First-principles data

At the DFT (LDA) level, polar orthorhombic (Pca21) HfO2 with Gd on 6.25% of the cation sites and Ta on 6.25% of the cation sites (stress-free, one quasi-random Hf28Gd2Ta2O64 cell, single domain, axis 1 the long one and 3 along the polarization as counted from fluorite) (remark: not checked against measurements) shows a piezoelectric constant d33 of -2.8 pm/V, a piezoelectric constant d31 of -1.5 pm/V, a piezoelectric constant d32 of -1.8 pm/V, a piezoelectric constant d15 of -1.5 pm/V, a piezoelectric constant d24 of 8.1 pm/V and a piezoelectric constant d33,f of a clamped film (along c) of -4.00 pm/V.

According to HISS, V_O with added H near the a-Al2O3/a-InGaZn4O7 interface (1.0 Å into the amorphous InGaZn4O7 from interface 1) (remark: one site in one model; not checked against measurements) has a binding energy (positive if bound) relative to a free H atom (charge +1 before and after) of 3.52 eV and a binding energy (positive if bound) relative to a free H atom (Fermi level at the CBM of amorphous InGaZn4O7) of 2.39 eV.

At the r²SCAN + harmonic transition-state theory level, one additional O atom incorporated in an amorphous Mo2C matrix (mean over cells, no tunneling) (remark: not checked against measurements; for H in metallic glasses such barriers are mostly above the measured ones; a learned potential made the glass; may be off by several orders of magnitude) shows a log10 of the diffusivity in m²/s (25 °C) of -47.0, a log10 of the diffusivity in m²/s (100 °C) of -38.9 and a log10 of the diffusivity in m²/s (400 °C) of -24.6.

According to ωB97M-V//ωB97X-D3(BJ), the gas-phase ion-pair formation e⁻ + n-C3F7OCF=CF2 → CF2OCFCF2⁺ + C2F5⁻ + e⁻ (parent molecule: perfluoro(propyl vinyl ether)) (remark: not checked against measurements) has a thermochemical threshold energy at 0 K of 9.92 eV.

At the r²SCAN with semicore states level, a Zn atom (bonded to 4 O at 1.88 to 2.09 Å) in amorphous In-Ga-Zn-O (In:Ga:Zn = 1:2:1) (defect-free, quenched sample 2) (remark: such values missed their lab check; a learned potential made the glass) shows a quadrupole coupling C_Q of ⁶⁷Zn of 24.5 MHz.

According to RPBE, Ge on Si's site in ZrSi2 [Cmcm] (the 4c Si site whose nearest neighbor is Si at 2.60 Å) (remark: not checked against measurements) has a formation energy relative to that of Ge's most stable site (extreme Zr-rich limit, where a native defect costs no energy) of 0.00 eV, a formation energy relative to that of Ge's most stable site (extreme Si-rich limit, where a native defect costs no energy) of 0.00 eV and a formation energy relative to that of Ge's most stable site (chemical potentials midway between their two extremes) of 0.00 eV.

At the optB88-vdW//rev-vdW-DF2 level, the step Si2H6* + Br* → SiH3SiH2* + HBr* on the Si-terminated (112) facet of the tetragonal phase of WSi2 (remark: the same calculation in rev-vdW-DF2 missed its lab check; a lower path, on which other bonds change too, may exist) shows an activation barrier from the separately adsorbed reactants of 1.33 eV.

At the HSE06-D3(BJ)//r²SCAN+rVV10 level, H2 adsorbed on amorphous Al2O3 with 7.2 OH per nm², carrying the product of MoF6 → MoF5* + F* (with one of the surface's O pulled off it and onto the Mo in the product's settled form, so that the unit has no bond to the surface) (1.11 nm² cell) (remark: not checked against measurements; one patch of a glass that a learned potential made; the precursor's own reaction is doubtful; the slab has a lower form) shows a molecular adsorption energy (negative if bound) of -0.12 eV.

At the CCSD(T)//ωB97X-D3(BJ) level, the gas-phase ion-pair formation e⁻ + Mg(NH2)(OiPr) → Mg(NH2)⁻ + OiPr⁺ (rearranged) + e⁻ (remark: not checked against measurements) shows a thermochemical threshold energy at 0 K of 8.88 eV.

According to ωB97M-V//r²SCAN+rVV10, an inhibitor layer of ethanol (bound by EtOH + OH* → C2H5O* + H2O) on a-HfO2 (6.7 OH/nm²) (1.19 nm² cell) (remark: r2SCAN+rVV10 missed its lab check on layers' densities and losses; one patch of a glass that a learned potential made) has a reaction energy per added molecule (from 0 to 0.8 per nm²) of -0.15 eV, a reaction energy per added molecule (from 0.8 to 1.7 per nm²) of -0.25 eV, a reaction energy per added molecule (from 1.7 to 2.5 per nm²) of -0.17 eV, a reaction energy per added molecule (from 2.5 to 3.3 per nm²) of -0.19 eV, a reaction energy per added molecule (from 3.3 to 4.2 per nm²) of -0.14 eV and a reaction energy per added molecule (from 4.2 to 5 per nm²) of -0.17 eV.

According to optB88-vdW//rev-vdW-DF2, SiHCH3* → SiCH3* + H* on the Si-terminated C54-TiSi2(111) surface (remark: the same calculation in rev-vdW-DF2 missed its lab check) has an activation barrier from the adsorbed reactant of 0.48 eV.

At the PBE0-D3(BJ)//ωB97X-D3(BJ) level, gaseous MoO(OMe)⁺ (triplet, cation of: methoxooxomolybdenum) (remark: the singlet is spin-contaminated, so the true gap is probably about twice this) shows an electronic energy of the singlet relative to the triplet of 0.29 eV.

At the scalar-relativistic CCSD(T) level, an isolated pair of neutral B and Ag atoms (lowest electronic state found, relative to the separate atoms) (remark: not checked against measurements) shows an interaction energy (0.4 Å apart) of 922.3 eV, an interaction energy (0.45 Å apart) of 672.5 eV, an interaction energy (0.5 Å apart) of 504.0 eV, an interaction energy (0.6 Å apart) of 295.9 eV, an interaction energy (0.7 Å apart) of 170.6 eV and an interaction energy (0.8 Å apart) of 98.13 eV.

According to PBEsol ΔSCF on HSE06 geometries, a Si atom (bonded to 3 N at 1.76 to 1.80 Å and 1 Si at 2.42 Å; 1.6 Å from the defect's centre; 5.9 Å into the amorphous Si3N4 from the interface) at an N vacancy (charge +1; 4.6 Å into the amorphous Si3N4 from the interface) in a stack of SiO2/Si3N4 interface (remark: atoms' shifts narrowly missed their lab check; one small model of the interface; the frozen core made Si's shifts 12% too large in test molecules) has a core-level Si 2p binding-energy shift (relative to the mean line inside the amorphous Si3N4 without the defect) of -0.03 eV, an initial-state part of the Si 2p shift (relative to the mean line inside the amorphous Si3N4 without the defect) of 0.29 eV and a final-state (screening) part of the Si 2p shift (relative to the mean line inside the amorphous Si3N4 without the defect) of -0.32 eV.

According to transition-state theory on RPBE//r²SCAN+rVV10, the ligand transfer F* + AlCl(CH3)2 → Cl* + AlF(CH3)2, which hands Cl to a top Hf atom (originally bonded to 6 F) on amorphous HfF4 (1.39 nm² cell) (remark: r2SCAN+rVV10 missed its lab check on barriers; a barrierless path may exist; a ligand has nearly transferred in the adsorbed state; a lower path may exist; much of the barrier may be the way back from a partly reacted state; one site of one small amorphous model; the products lie above the transition state) has a log10 of the rate constant of crossing the barrier in s⁻¹ (from the adsorbed state, 150 °C) of 3.1, a log10 of the rate constant of crossing the barrier in s⁻¹ (from the adsorbed state, 250 °C) of 5.1 and a log10 of the rate constant of crossing the barrier in s⁻¹ (from the adsorbed state, 350 °C) of 6.5.

According to DFT (r2SCAN), a pair of substitutional fluorine (replacing copper) and interstitial oxygen atoms in cubic Cu (copper) [Fm-3m] (108-site supercell, 2.48 Å apart, sharing no host neighbours, O beside 5 Cu) has a change in the relaxation volume on pairing of -1.2 Å³, a largest displacement of a host atom of 0.15 Å, a Bader charge of F of -0.74 e, a shortest F-Cu distance of 2.14 Å, a displacement of F off the lattice site of 0.80 Å and a Bader charge of O of -1.08 e.

At the ωB97X-D3(BJ) level, the gas-phase ligand exchange SiHCl3 + Al(N(CH3)2)3 → SiHCl2N(CH3)2 + Al(N(CH3)2)2Cl shows a reaction entropy at 298 K and 1 bar of 30.9 J/(mol K) and a zero-point contribution to the reaction enthalpy of 2.3 kJ/mol.

At the r²SCAN+rVV10 level, Ga-Ta co-doped Pbcn Hf0.5Zr0.5O2 (12.5 cat.% Ga, 12.5 cat.% Ta) (stress-free, one quasi-random Hf12Zr12Ga4Ta4O64 cell) shows a volume per cation site of 35.41 Å³.

At the LDA on r²SCAN+rVV10 geometries level, a short-circuited SrRuO3(001)/wurtzite AlN(0001)/SrRuO3(001) capacitor with SrO-terminated electrodes (8 cation planes thick, cubic perovskite SrRuO3 strained to fit the film, abrupt single-domain model) (remark: not checked against measurements; an electrode reconstructed; carriers spilled into the film in r2SCAN+rVV10, so barriers and fields reflect a pinned band edge, not the interface) shows an out-of-plane electric field in the film (negative if it opposes the polarization) of -26.5 MV/cm.

According to r²SCAN+rVV10, one Sr atom on suspended single-layer 1H-MoS2 with a pair of neighbouring V_S in the upper face (where it lands from below) (remark: this method missed its lab check) has a height above the sheet's mid-plane of -3.47 Å.

At the RPBE level, the Σ17 (530)[001] symmetric tilt grain boundary in CsCl-type RuAl (remark: not checked against measurements; may depend on the cell's size) shows a work of separation of 3.06 J/m².

At the LAK on r²SCAN geometries level, an O atom (bonded to 1 Ga and 2 Zn at 1.90 to 1.94 Å) in amorphous In-Ga-Zn-O (In:Ga:Zn = 4:2:3) (defect-free, quenched sample 6) (remark: such values missed their lab check; a learned potential made the glass) shows a quadrupole coupling C_Q of ¹⁷O of 3.26 MHz.

According to hybrid DFT (HSE06), V_O with added F near the a-HfO2/a-InGaZnO4 interface (6.3 Å into the amorphous InGaZnO4 from interface 1) (remark: one site in one model; a nearby site is lower; a lower state of another sort isn't counted; a lower structure may be missing; not checked against measurements) has a binding energy (positive if bound) relative to interstitial F 5.0 Å into the amorphous InGaZnO4 (Fermi level at the VBM of amorphous InGaZnO4) of 1.91 eV and a binding energy (positive if bound) relative to interstitial F 5.0 Å into the amorphous InGaZnO4 (Fermi level at mid-gap of amorphous InGaZnO4) of 1.91 eV.

According to ωB97M(2)//PBE0-D3(BJ), the gas-phase reaction PtMe2(cod) + NH3 → PtMe(NH2)(cod) + CH4 (cod: 1,5-cyclooctadiene) (remark: not checked against measurements; the barrier from the reactants' complex may be much higher) has an activation enthalpy at 298 K (one step, from separated reactants) of 156.1 kJ/mol.

According to RPBE, the asymmetric 19.1° tilt grain boundary about [111], (-1 5 -4)/(-1 2 -1) in fcc Rh (remark: not checked against measurements) has a grain boundary energy of 1.46 J/m².

According to HSE06 on r²SCAN+rVV10 geometries, Hf0.5Zr0.5O2 (polar orthorhombic Pca2₁) doped with Fe on 6.25% of the cation sublattice and charge-balanced by vacancies on 1.56% of O sites (stress-free, one quasi-random Hf15Zr15Fe2O63 cell, uniform polarization reversal with the polar and spacer layers swapping roles) (remark: another path to the same state is lower) has a computed band gap (at the transition state) of 4.00 eV.

According to HSE06 ΔSCF on r²SCAN geometries, a Ga atom (with a share of the trapped electrons; neighbours O at 1.87, 1.88 and 1.92 Å; nearest metal In at 2.54 Å; 1.44 Å from the defect) at an O vacancy (charge 0; the missing O was bonded to 1 In and 2 Ga; nearest metals Ga at 1.4 Å, Ga at 2.0 Å, In at 2.1 Å, Ga at 3.4 Å and Ga at 3.4 Å) in amorphous In-Ga oxide (In:Ga = 1:2) (remark: not checked against measurements; a learned potential made the glass) has a core-level Ga 2p binding-energy shift (relative to its element's mean in the defect-free film) of 0.05 eV.

According to r²SCAN+rVV10, NH3/diamond(100)-(2×1) with one H on every dimer atom (coverage 0.99 per nm², intact) (remark: not checked against measurements) has an adsorption energy (negative if bound) of -0.14 eV.

At the r²SCAN+rVV10 + harmonic transition-state theory on rescaled rev-vdW-DF2 geometries and vibrations level, subsurface O migration toward the (0001) surface of Ru (1.7 O atoms/nm², from its most stable site up to 2.15 Å deep to that on the surface) shows a log10 of the rate constant in s⁻¹ (200 °C) of 7.9, a log10 of the rate constant in s⁻¹ (300 °C) of 8.8 and a log10 of the rate constant in s⁻¹ (400 °C) of 9.5.

According to scalar-relativistic r²SCAN, an isolated pair of neutral Cs and Pt atoms (lowest electronic state found, spin-unrestricted) has an expectation value of S² (0.9 Å apart) of 1.11, an expectation value of S² (1 Å apart) of 0.76, an expectation value of S² (1.1 Å apart) of 0.76, an expectation value of S² (1.2 Å apart) of 0.75, an expectation value of S² (1.3 Å apart) of 0.75 and an expectation value of S² (1.4 Å apart) of 0.75.

At the r²SCAN+rVV10 level, the reaction O-Hf(NEtMe)3* + N2H4 → O-Hf(NEtMe)2(NHNH2)* + HNEtMe (co-reactant's ligand exchange; following O-H* + Hf(NEtMe)4 → O-Hf(NEtMe)3* + HNEtMe; the grafted Hf is bonded to one O and one OH of the surface) on α-cristobalite SiO2(101) with single silanols (one OH per surface Si) at 4.9 per nm² (1.63 nm² cell) (remark: not checked against measurements) shows an adsorption energy before reaction (negative if bound) of -1.11 eV and a reaction energy (from the separated reactants to the separated products, at the best site found) of -0.28 eV.

At the PBE0-D3(BJ)//ωB97X-D3(BJ) level, the gas-phase dissociative ionization e⁻ + S2Cl2 → SSCl + Cl⁺ + 2 e⁻ (parent molecule: disulfur dichloride) (remark: not checked against measurements) shows a thermochemical threshold energy at 0 K of 15.15 eV.